Q: What does GGA-PBE give for Si6GeSn5 in P3m1 (-3% biaxial strain in the (0001) plane)?
A: The total energy per atom referenced to zero strain is 22.87 meV atom⁻¹ and the avg. in-plane stress (+ = tension) is -4.712 GPa.

Q: What does GGA-PBEsol give for In2AlAs2Sb in Imm2, orthorhombic (-3% uniaxial deformation along [001], cell otherwise fixed)?
A: The total energy per atom referenced to zero strain is 6.222 meV atom⁻¹ and the longitudinal stress in uniaxial tension (+) or compression (−) is -2.374 GPa.

Task: estimate the CHGNet 0.3.0+D3(BJ) (machine-learned potential) result for matlockite-type SrFBr (-3% uniaxial deformation along [110], cell otherwise fixed).
Answer: total energy per atom referenced to zero strain 5.129 meV atom⁻¹ and longitudinal stress in uniaxial tension (+) or compression (−) -2.665 GPa

Task: estimate the SevenNet-l3i5 (machine-learned potential) result for TiVO4 in Cmmm (-3% uniaxial strain along [001]).
Answer: total energy per atom referenced to zero strain 6.903 meV atom⁻¹ and longitudinal stress in uniaxial tension (+) or compression (−) -6.898 GPa

Task: estimate the PET-OMAD-S (machine-learned potential) result for ZrMoN2 in P-6m2, hexagonal (+1% isotropic strain within the (0001) plane).
Answer: total energy per atom referenced to zero strain 2.659 meV atom⁻¹ and avg. in-plane stress (+ = tension) 3.950 GPa

Q: What does GGA-PBEsol give for Na3Li2F5 in R-3m, rhombohedral (+3% axial strain in the [0001] direction)?
A: The total energy per atom referenced to zero strain is 2.490 meV atom⁻¹ and the longitudinal stress in uniaxial tension (+) or compression (−) is 2.922 GPa.

Q: What does GGA-PBE give for an ultrathin sheet of Mo3WS8 (in-plane ε_xx = ε_yy = +3.2%)?
A: The total energy per atom referenced to zero strain is 28.50 meV atom⁻¹ and the avg. in-plane σ_2D (tension > 0) is 4.711 N/m.

Q: What does GGA-PBEsol give for Cd5ZnO6 in P-3m1, trigonal (+4.5% biaxial strain parallel to (0001), zero out-of-plane strain)?
A: The total energy per atom referenced to zero strain is 45.48 meV atom⁻¹ and the avg. in-plane stress (+ = tension) is 12.12 GPa.

Q: What does SevenNet-l3i5 (machine-learned potential) give for ZnSiN2 in P21/c (-1.5% biaxial strain in the (001) plane, other dimensions held)?
A: The total energy per atom referenced to zero strain is 6.167 meV atom⁻¹ and the avg. in-plane stress (+ = tension) is -6.090 GPa.

Q: What does GGA-PBEsol give for BaMg2Pb2 in P4/nmm, tetragonal (+0.75% isotropic strain within the (001) plane)?
A: The total energy per atom referenced to zero strain is 0.569 meV atom⁻¹ and the avg. in-plane stress (+ = tension) is 0.424 GPa.

Q: What does MACE-MPA-0 (machine-learned potential) give for willemite-II Si3N4 in I-43d (-1% biaxial strain in the (001) plane)?
A: The total energy per atom referenced to zero strain is 2.276 meV atom⁻¹ and the avg. in-plane stress (+ = tension) is -3.721 GPa.

Q: What does GFN1-xTB (tight binding) give for GeSi2N4 in Cc (-1% biaxial strain in the (001) plane)?
A: The total energy per atom referenced to zero strain is 2.403 meV atom⁻¹ and the avg. in-plane stress (+ = tension) is -3.586 GPa.

Q: What does GGA-PBE give for ferroelectric orthorhombic hafnium dioxide (-2% isotropic strain within the (001) plane) (remark: doubtful)?
A: The total energy per atom referenced to zero strain is 13.70 meV atom⁻¹.

Task: estimate the SevenNet-l3i5+D3(BJ) (machine-learned potential) result for NiAs-type BaO in P63/mmc (-2.4% uniaxial strain along [1-100]).
Answer: total energy per atom referenced to zero strain 2.989 meV atom⁻¹ and longitudinal stress in uniaxial tension (+) or compression (−) -1.872 GPa

Q: What does MACE-MPA-0+D3(BJ) (machine-learned potential) give for MgCd3Se4 in Amm2, orthorhombic (+3% axial strain in the [100] direction)?
A: The total energy per atom referenced to zero strain is 2.621 meV atom⁻¹ and the longitudinal stress in uniaxial tension (+) or compression (−) is 0.972 GPa.

Task: estimate the CHGNet 0.3.0 (machine-learned potential) result for calcite-type scandium orthoborate (-2% isotropic strain within the (11-20) plane).
Answer: total energy per atom referenced to zero strain 6.065 meV atom⁻¹ and avg. in-plane stress (+ = tension) -4.686 GPa